First-principles data

alpha-Al2O3 (space group R-3c), interstitial Al, charge 0, spin 1/2, about C3 symmetry, nucleus: Al with 3 O at 1.80 Å and 1 Al at 2.24 Å, part of the defect, 2.42 Å from the atom with the most spin | HSE (remark: the state is in doubt; the isotropic part lacks core polarization) | principal ²⁷Al hyperfine coupling of smallest magnitude 341 MHz | ²⁷Al principal hyperfine constant A_ii (middle in magnitude) 341 MHz | largest-magnitude principal value of the ²⁷Al hyperfine tensor 473 MHz
AlN, N self-interstitial, charge 0, spin 1/2, about Cs symmetry, nucleus: Al with 4 N at 1.84 to 1.88 Å, 2.56 Å from the atom with the most spin, mean of 2 alike | HSE (remark: the isotropic part lacks core polarization) | principal ²⁷Al hyperfine coupling of smallest magnitude 51.6 MHz | ²⁷Al principal hyperfine constant A_ii (middle in magnitude) 52.0 MHz | largest-magnitude principal value of the ²⁷Al hyperfine tensor 73.8 MHz